First-principles data

Task: estimate the PBEsol result for cubic Laves phase Zn2Hf.
Answer: electronic density of states near the Fermi level (within about 0.2 eV) 1.145 states/eV per atom, G_Hill 63.70 GPa, modulus of elasticity (Hill average) 163.3 GPa, c11 207.5 GPa, c12 83.29 GPa and c44 64.78 GPa

Q: What does PBE give for CsCl-type AgMg ((111) biaxial strain, ε = -1.5%)?
A: The electronic density of states near the Fermi level (within about 0.2 eV) is 0.282 states/eV per atom and the avg. Fermi velocity v_F is 12.90 10⁵ m/s.

Task: estimate the LDA result for fluorite-type cobalt disilicide (pressure: 10 GPa).
Answer: electronic density of states near the Fermi level (within about 0.2 eV) 0.316 states/eV per atom and avg. Fermi velocity v_F 7.859 10⁵ m/s

Q: What does PBE give for ZrWCu6 [Pmm2]?
A: The electronic density of states near the Fermi level (within about 0.2 eV) is 0.382 states/eV per atom.

Q: What does PBEsol give for Cd2PtZn [P4/mmm] (-3.6% biaxial strain in the (001) plane, other dimensions held)?
A: The electronic density of states near the Fermi level (within about 0.2 eV) is 0.330 states/eV per atom, the avg. Fermi velocity v_F is 9.744 10⁵ m/s and the mean in-plane stress σ_∥ (positive = tensile) is -10.04 GPa.

Q: What does PBE give for NiBaOSe [Cmcm] (ε_[100] = +0.5%, uniaxial)?
A: The electronic density of states near the Fermi level (within about 0.2 eV) is 0.690 states/eV per atom, the strain energy per atom is 0.042 meV per atom and the uniaxial stress (tension positive) is 0.367 GPa.

Q: What does PW91 give for a two-dimensional crystal of SnTaS3Se (under an in-plane biaxial strain of +2%)?
A: The electronic density of states near the Fermi level (within about 0.2 eV) is 0.337 states/eV per atom, the strain energy per atom is 6.612 meV per atom and the average in-plane stress σ_2D (+ tensile, − compressive) is 1.369 N/m.

Q: What does r2SCAN give for AlNi4Ti [F-43m] ((001) biaxial strain, ε = -0.8%)?
A: The electronic density of states near the Fermi level (within about 0.2 eV) is 0.786 states/eV per atom, the strain energy per atom is 1.443 meV per atom and the mean in-plane stress σ_∥ (positive = tensile) is -2.232 GPa.

Q: What does PBEsol give for NbMoRuCo [Pmmm] (+1% biaxial strain in the (100) plane)?
A: The electronic density of states near the Fermi level (within about 0.2 eV) is 1.061 states/eV per atom, the avg. Fermi velocity v_F is 4.438 10⁵ m/s, the strain energy per atom is 2.138 meV per atom and the mean in-plane stress σ_∥ (positive = tensile) is 2.675 GPa.

Q: What does PBEsol give for AuSbTeSe [R3m]?
A: The electronic density of states near the Fermi level (within about 0.2 eV) is 0.332 states/eV per atom.

Task: estimate the AM05 result for SnZrS4 [P-4m2] (in the ZrSnSe4 lattice) (remark: doubtful).
Answer: electronic density of states near the Fermi level (within about 0.2 eV) 0.196 states/eV per atom

Task: estimate the PBE+SOC result for Sb [Pm-3m].
Answer: electronic density of states near the Fermi level (within about 0.2 eV) 0.499 states/eV per atom and avg. Fermi velocity v_F 15.24 10⁵ m/s

Q: What does PBEsol give for PbTiCSn [P3m1]?
A: The electronic density of states near the Fermi level (within about 0.2 eV) is 0.612 states/eV per atom and the avg. Fermi velocity v_F is 2.758 10⁵ m/s.

Task: estimate the WC result for rock-salt HfN [Fm-3m].
Answer: electronic density of states near the Fermi level (within about 0.2 eV) 0.301 states/eV per atom and avg. Fermi velocity v_F 10.97 10⁵ m/s

Q: What does PBE give for germanium carbide [Cm] (remark: doubtful)?
A: The electronic density of states near the Fermi level (within about 0.2 eV) is 0.230 states/eV per atom.

Q: What does PBEsol give for NbW2MoC4 [Pmm2]?
A: The electronic density of states near the Fermi level (within about 0.2 eV) is 0.361 states/eV per atom.

Task: estimate the vdW-DF-cx result for Al2NiLa [Cmmm] ((001) biaxial strain, ε = +0.75%).
Answer: electronic density of states near the Fermi level (within about 0.2 eV) 0.789 states/eV per atom

Q: What does r2SCAN give for SnAuCuPd [Pmm2] ((100) biaxial strain, ε = -3.6%)?
A: The electronic density of states near the Fermi level (within about 0.2 eV) is 0.325 states/eV per atom, the strain energy per atom is 22.38 meV per atom and the mean in-plane stress σ_∥ (positive = tensile) is -6.556 GPa.

Q: What does PBEsol give for AlCuRuNi [F-43m]?
A: The electronic density of states near the Fermi level (within about 0.2 eV) is 1.184 states/eV per atom, the avg. Fermi velocity v_F is 1.919 10⁵ m/s, the spin polarization near E_F is -57.59 % and the maximum local spin moment is 0.537 μ_B.

Task: estimate the LDA result for PtPdNi2Ge4 [Pm].
Answer: electronic density of states near the Fermi level (within about 0.2 eV) 0.277 states/eV per atom

Task: estimate the LAK result for NbTa5IrPt [Pmm2] (-1% biaxial strain in the (100) plane).
Answer: electronic density of states near the Fermi level (within about 0.2 eV) 0.670 states/eV per atom

Q: What does vdW-DF2 give for half-Heusler CoNbSb (remark: doubtful: the average over energy may be far from the value at the Fermi level itself, and can even change the other way)?
A: The electronic density of states near the Fermi level (within about 0.2 eV) is 1.877 states/eV per atom.

Q: What does revPBE give for FeCoPtNi [Pmmm] (+5.4% shear strain between [001] and [010])?
A: The electronic density of states near the Fermi level (within about 0.2 eV) is 0.756 states/eV per atom, the spin polarization near E_F is -57.47 %, the maximum local spin moment is 3.015 μ_B, the strain energy per atom is 14.36 meV per atom and the stress in shear is 6.674 GPa.

Task: estimate the PBE result for Ta2S5 [I4/mmm].
Answer: electronic density of states near the Fermi level (within about 0.2 eV) 0.436 states/eV per atom